{"compound": "tetragonal O3SrTi", "space_group": "I4/mcm, #140", "system": "nickel-for-titanium substitution, net spin 0 μB at charge 0 and 1 μB at charge -1", "method": "HISS + one-dimensional multiphonon theory with HSE06 coupling", "remark": "one charge is never the lowest (negative U); the carrier changes its orbital on the way; depends on the cell's size; may include a distortion of the host itself; from an extrapolated curve; other routes probably dominate; such values missed their lab check badly, and real capture can be far faster", "electron capture cross section by direct multiphonon emission at 300 K for the defect in charge state 0 [cm²]": 1.9e-22}
{"compound": "zircon-type HfO4Si", "system": "nitrogen-for-oxygen substitution, net spin 1 μB at charge +2 and 0 μB at charge +1, in a metastable form at charge +1", "method": "DD-r2SCAN + one-dimensional multiphonon theory with HSE06 coupling", "remark": "one charge is never the lowest (negative U); the same atoms are lower as another defect; such values missed their lab check badly, and real capture can be far faster", "direct multiphonon hole capture cross-section at 300 K, charge state +1 [cm²]": 3.1e-20}
{"compound": "monoclinic Ga2O3", "system": "phosphorus-for-oxygen substitution, on the O site with 3 Ga neighbours at a mean 1.87 Å, net spin 1 μB at charge +2 and 0 μB at charge +1, in a metastable form at charge +2", "method": "r2SCAN + one-dimensional multiphonon theory with HSE06 coupling", "remark": "one charge is never the lowest (negative U); the host also self-traps holes; the repulsion is overstated; such values missed their lab check badly, and real capture can be far faster", "direct multiphonon hole capture cross-section at 300 K, charge state +1 [cm²]": 1.1e-21}
{"compound": "gallium arsenide GaAs", "system": "chlorine-for-arsenic substitution, net spin 0 μB at charge +2 and 1 μB at charge +1", "method": "r2SCAN + one-dimensional multiphonon theory with HSE06 coupling", "remark": "one charge is never the lowest (negative U); one charge would lose its carrier to a band; from an extrapolated curve; such values missed their lab check badly, and real capture can be far faster", "direct multiphonon hole capture cross-section at 300 K, charge state +1 [cm²]": 6e-18}
{"compound": "4H-CSi", "system": "vacancy on the carbon sublattice paired with a fluorine-for-carbon substitution, on the quasi-cubic site of C and the quasi-cubic site of C, net spin 0 μB at charge +3 and 1 μB at charge +2, in a metastable form at charge +3", "method": "HISS + one-dimensional multiphonon theory with HSE06 coupling", "remark": "the repulsion is overstated; such values missed their lab check badly, and real capture can be far faster", "direct multiphonon hole capture cross-section at 300 K, charge state +2 [cm²]": 1.6e-21}
{"compound": "zinc oxide ZnO", "system": "gold-for-zinc substitution, net spin 0 μB at charge +1 and 1 μB at charge 0", "method": "DD-r2SCAN + one-dimensional multiphonon theory with HSE06 coupling", "remark": "a lower electronic state was found; one vibration describes it poorly; other routes probably dominate; such values missed their lab check badly, and real capture can be far faster", "electron capture cross section by direct multiphonon emission at 300 K for the defect in charge state +1 [cm²]": 2.3e-14}
{"compound": "aluminum nitride AlN", "system": "vacancy on the nitrogen sublattice paired with a gallium-for-aluminum substitution, net spin 1 μB at charge 0 and 0 μB at charge -1, in a metastable form at charge 0", "method": "HISS + one-dimensional multiphonon theory with HSE06 coupling", "remark": "such values missed their lab check badly, and real capture can be far faster", "electron capture cross section by direct multiphonon emission at 300 K for the defect in charge state 0 [cm²]": 6.4e-19}
{"compound": "InGaZnO4", "space_group": "P2/m", "system": "W on In's site next to a vacancy of Zn, with its cations ordered, on the In site with 6 O neighbours at a mean 2.19 Å, net spin 0 μB at charge +1 and 1 μB at charge 0", "method": "HSE06 + one-dimensional multiphonon theory", "remark": "other routes probably dominate; such values missed their lab check badly, and real capture can be far faster", "electron capture cross section by direct multiphonon emission at 300 K for the defect in charge state +1 [cm²]": 8.6e-17, "electron capture cross section by direct multiphonon emission at 150 K for the defect in charge state +1 [cm²]": 2.8e-17, "electron capture cross section by direct multiphonon emission at 450 K for the defect in charge state +1 [cm²]": 1.5e-16, "Cn (300 K, direct multiphonon capture, defect charge q = +1 before capture) [cm³/s]": 2e-09, "activation energy of the electron capture cross-section near 300 K, charge state +1 [eV]": 0.04}
{"compound": "c-In2O3", "system": "cadmium-for-indium substitution, on the In site with 6 O neighbours at a mean 2.19 Å, net spin 1 μB at charge 0 and 0 μB at charge -1", "method": "HSE06 + one-dimensional multiphonon theory", "remark": "the host also self-traps holes; from an extrapolated curve; near or past the s-wave limit, so it only shows fast capture; such values missed their lab check badly, and real capture can be far faster", "direct multiphonon hole capture cross-section at 300 K, charge state -1 [cm²]": 3.8e-14, "direct multiphonon hole capture cross-section at 150 K, charge state -1 [cm²]": 5.9e-14, "direct multiphonon hole capture cross-section at 450 K, charge state -1 [cm²]": 3.3e-14, "direct multiphonon hole capture coefficient at 300 K for the defect in charge state -1 [cm³/s]": 2e-07, "thermal activation energy of σp near 300 K, hole capture by the defect in charge state -1 [eV]": -0.01}
{"compound": "gallium nitride GaN", "system": "vacancy on the nitrogen sublattice paired with an oxygen-for-nitrogen substitution, net spin 1 μB at charge +1 and 0 μB at charge 0", "method": "DD-r2SCAN + one-dimensional multiphonon theory with HSE06 coupling", "remark": "such values missed their lab check badly, and real capture can be far faster", "electron capture cross section by direct multiphonon emission at 300 K for the defect in charge state +1 [cm²]": 2.2e-14}
{"compound": "monoclinic O2Zr", "space_group": "P21/c, #14", "system": "interstitial zirconium, net spin 0 μB at charge +4 and 1 μB at charge +3", "method": "r2SCAN + one-dimensional multiphonon theory with HSE06 coupling", "remark": "from an extrapolated curve; other routes probably dominate; such values missed their lab check badly, and real capture can be far faster", "electron capture cross section by direct multiphonon emission at 300 K for the defect in charge state +4 [cm²]": 1.1e-18}
{"compound": "monoclinic HfO2", "space_group": "P21/c", "system": "C on O's site next to Sn on Hf's site, on the O site with 3 Hf neighbours at a mean 2.08 Å, net spin 0 μB at charge +2 and 1 μB at charge +1, in a metastable form at charge +1", "method": "HISS + one-dimensional multiphonon theory with HSE06 coupling", "remark": "it has rearranged away from the named sites; one charge is never the lowest (negative U); from an extrapolated curve; near or past the s-wave limit, so it only shows fast capture; such values missed their lab check badly, and real capture can be far faster", "electron capture cross section by direct multiphonon emission at 300 K for the defect in charge state +2 [cm²]": 4.4e-13}